AgBeAs (P6$_3$/mmc, #194) was studied in revPBE (remark: doubtful: the gap is so narrow that the bands may be crossed or inverted), where its calculated minimum direct band gap equals 0.318 eV.
Within PBE, MnZnTe$_2$ (P$\bar{3}$m1, #164) is found to have a DOS near E$_F$ (about ±0.2 eV) of 0.553 states/eV per atom, a Fermi-surface average of v$_F$ of 4.074 10⁵ m/s, a degree of spin polarisation around E$_F$ of 0.33 % and a max. atomic spin moment m$_s$ of 3.973 μ_B.
Within GFN1-xTB (tight binding), In$_5$BN$_6$ (P31m, #157) is found to have an elastic constant C$_{44}$ of 34.07 GPa.
PtWS$_4$ (P2/m, #10) was studied in rev-vdW-DF2, where its mean atomic volume equals 18.9 Å³/atom.
Within PBEsol, Ti3SeS2 (Cm) (-0.8% uniaxial strain along [100]) is found to have a strain energy per atom of 0.919 meV/atom and a uniaxial stress (+ tensile, − compressive) of -2.469 GPa.
Within revPBE, La$_2$PdNiGa$_4$ (Amm2, #38) (under uniaxial strain of -1% in the [010] direction) is found to have a DOS near E$_F$ (about ±0.2 eV) of 0.680 states/eV per atom, a strain energy per atom of 0.690 meV/atom and a uniaxial stress (+ tensile, − compressive) of -1.179 GPa.
Within PW91, Y$_2$Sc$_3$In$_2$N$_7$ (Imm2, #44) is found to have a calculated minimum direct band gap of 0.990 eV.
CdVFeO$_4$ (Pnma, #62) was studied in PBE+U, where its a-axis lattice constant equals 9.380 Å, its lattice parameter b equals 3.050 Å and its lattice parameter c equals 10.84 Å.